Simulation summary

Crystal & Space group & System & Method & Remark & Result \\
\hline
the gas-phase dissociation SiHMe3 → SiMe3 + H & - & - & r2SCAN-D4//ωB97X-D3(BJ) & not checked against measurements & bond dissociation energy at 0 K 3.81 eV \\
aqueous conversion of [MoO2F2(OH)]⁻ (distorted trigonal bipyramidal, singlet) to [MoO2F2(OH)(H2O)]⁻ (octahedral, singlet) & - & atom balance closed with H2O(liq) & LC-ωPBE-D3(BJ)/SMD//B3LYP-D4 with no outer waters & not checked against measurements & standard Gibbs energy change at 25 °C 7.9 kJ/mol \\
the gas-phase reaction GaMe3(NCMe) → GaMe3 + MeCN & - & NCMe: acetonitrile & a collision-limit estimate on r2SCAN-D4//PBE0-D3(BJ) & not checked against measurements & log10 of an upper bound on the high-pressure rate constant in s⁻¹ (200 °C) 12.4 \\
clean tungsten (110) surface & - & reaction Hf(MeCp)2Me(OMe) → C14H19HfO* + H* (by C-H scission; Hf(MeCp)2Me(OMe) = methoxo(methyl)bis(methylcyclopentadienyl)hafnium) at a full inhibitor layer of butanal (bound by butanal → C4H7O* + ½ H2; 4.0 per nm²), supercell area 1.48 nm², p$_{gas}$ = 10 Pa & transition-state theory on r2SCAN+rVV10 & not checked against measurements; with estimated vibrations & Arrhenius activation energy of the reaction from the adsorbed state (250 °C) 1.70 eV; log10 of the prefactor of the reaction from the adsorbed state in s⁻¹ (250 °C) 10.7; log10 of the rate constant of the reaction from the adsorbed state in s⁻¹ (250 °C) -5.7; log10 of the reaction probability per collision (250 °C) -18.1 \\
C$_2$H$_4$ adsorbate on Ni(111) & - & - & RPBE//rev-vdW-DF2 & the same calculation in rev-vdW-DF2 missed its lab check & adsorption energy (negative if bound) -0.24 eV; formation energy (against CH4(g) and H2(g)) 2.18 eV \\
bare TiN(100) & - & reaction MoCp2H2 → MoH2(C5H5)* + C5H5* (MoCp2H2 = bis(cyclopentadienyl)dihydridomolybdenum) at a full inhibitor layer of acetic acid (bound by AcOH → C2H3O2* + ½ H2; 5.6 per nm²), 1.78 nm² cell, gas at 10 Pa & transition-state theory on r2SCAN+rVV10 & not checked against measurements; from a constrained structure, not a true saddle; with estimated vibrations & log10 of the prefactor of the reaction from the adsorbed state in s⁻¹ (250 °C) 12.3; log10 of the rate constant of the reaction from the adsorbed state in s⁻¹ (250 °C) -33.6 \\
sixth intermediate in the aqueous cleavage of the Si-N bond of Si(NH2)3-NHSi(CH3)3 (a cluster model of SiCN) by H3PO4 & - & 3 further explicit waters, etchant at 1 mol/L, associative path; at this point: adduct & ωB97M-V/SMD//B3LYP-D4 & - & Si-N Wiberg bond order (bond to the leaving group) 0.70; intrinsic atomic orbital charge on the central Si 1.72 e; intrinsic atomic orbital charge on the leaving N -1.17 e \\
HfZrO$_4$ & Pc & O vacancy (VO), at an O site coordinated by 2 Hf and 2 Zr (mean distance 2.19 Å), magnetic moment 1 μB in charge state +1 and 0 μB in charge state 0, metastable configuration in charge state +1 & DFT-r2SCAN & such energies were too low in their lab check & vertical emission energy if radiative (electron capture at charge +1) 0.53 eV; vertical photoionization energy (electron release from charge 0) 2.31 eV \\